Calculated properties

BeO (P42/mnm) | r2SCAN | bulk modulus 213 GPa [expt.: BeO (P63mc): bulk modulus 228 GPa]
In3GaO6 (R3, No. 146) | r2SCAN | volume 11.9 Å³ per atom
PrRh5P2 (Immm, No. 71) | r2SCAN (remark: 4f levels left out) | computed band gap 0.00 eV
CrB-type SrSi (Cmcm, No. 63) | isotropic Eliashberg theory in r²SCAN | superconducting temperature by isotropic Eliashberg theory 0.0 K